Calculated properties

When Te replacing Sb in Cu3SbS4 in Pmn21 (substituted fraction x = 1/4) is calculated with r2SCAN+D3(BJ), the density of electronic states g(E) within roughly 0.4 eV on either side of the Fermi level is 0.316 states/eV per atom. When a neutral Sc-site vacancy (next to 1 As and 5 S) in Sc4AsS3 in I4/mmm (32-atom simulation cell) is calculated with DFT (PBEsol), the density of electronic states g(E) within roughly 0.4 eV on either side of the Fermi level is 0.404 states/eV per atom.